* LaFeSi2 (R-3m), (11-20) surface, 5.9 Å film: DFT-r2SCAN (remark: doubtful) density of states within about 0.2 eV of the Fermi energy 0.961 states/eV per atom